[r2SCAN meta-GGA] MoV2C2 (R-3m): average volume per atom = 10.7 Å³ per atom
[r2SCAN meta-GGA] CaSn2Bi (P4/mmm) (remark: without LO-TO splitting): maximum zone-center phonon frequency (no LO-TO splitting) = 168 cm-1
[PET-OMAD-S (machine-learned potential)] Hf2TiIr9 (P-3m1): formation energy per atom = -0.75 eV per atom
[HSE06 hybrid DFT] Mg2AgAlTe4 (I-42m): theoretical band gap Eg = 2.61 eV
[DFT (PBEsol)] AgAuAl2O4 (P-6m2), +2% uniaxial strain along [0001] (remark: without LO-TO splitting): maximum zone-center phonon frequency (no LO-TO splitting) = 761 cm-1
[HSE06 hybrid DFT] Na3SbS2Se2 (Fmm2): average volume per atom = 25.4 Å³ per atom
[HSE06 hybrid DFT] Be2CdZnSe2S2 (C2): formation energy per atom = -0.88 eV per atom
[HSE06 hybrid DFT] GaScIn2N4 (Cmmm): lowest q = 0 optical phonon frequency ν_opt (minus sign if imaginary) = -53.78 cm-1
[r2SCAN meta-GGA] CuInAl3GaO8 (R3m), (0001)-plane biaxial strain: -1.5%, cell clamped out of plane (remark: without LO-TO splitting): maximum zone-center phonon frequency (no LO-TO splitting) = 813 cm-1
[HSE12] MgZnSSe (Pmm2), (001)-plane biaxial strain: -1%: theoretical Eg (direct) = 3.524 eV, E(ε) − E(0) = 1.149 meV/atom, ⟨σ∥⟩ (tension positive) = -0.719 GPa
[r2SCAN meta-GGA] Ca7MgSi4 (P-43m) (remark: doubtful): mh* (harmonic average over directions) = 0.801 m_e
[PET-MAD-S 1.6 (machine-learned potential)] LiGaS2 (I-42d): C44 = 35.40 GPa, Poisson's ratio (Hill) = 0.283, longitudinal wave velocity of the polycrystalline aggregate = 5.162 km s⁻¹, speed of sound (shear waves, polycrystal) = 2.838 km s⁻¹, Debye characteristic temperature from elastic data = 347.0 K
[WC] MoRu (Pmmn) (remark: doubtful: it includes the strain energy of another functional's geometry): formation energy per atom = 0.11 eV per atom
[DFT (PBEsol)] MgY3C (Pm-3m) (remark: doubtful): resistivity ρ at 300 K = 245.2 micro-ohm cm
[DFT (PBEsol)] YZnCuSi2 (I-4m2): bulk modulus K = 113 GPa
[HSE06 hybrid DFT] YAgTe2 (P-3m1): average volume per atom = 28.9 Å³ per atom
[evGW0@r²SCAN] CdBeSSe (P-4m2): theoretical band gap Eg = 3.12 eV
[AM05] Ca2Hf3ZrIr4 (C222) (remark: doubtful: it includes the strain energy of another functional's geometry): formation energy per atom = -0.65 eV per atom
[DFT (PBEsol)] CdZn4S5 (R3m): εs = 9.3
[WC] MgAl2GeN4 (I-42m): theoretical Eg (direct) = 3.354 eV
[r2SCAN meta-GGA] K2CoF2Br2 (C2/m): maximum spin magnetic moment on a single atom = 2.557 Bohr magnetons
[optB86b-vdW] TiNbGaAl (Pmmm): formation energy per atom = -0.40 eV per atom
[PET-OMat-S (machine-learned potential)] Cd4MgSeTe4 (R3m): bulk modulus K = 36 GPa
[WC] Cu3Ag (P-6m2): average volume per atom = 12.9 Å³ per atom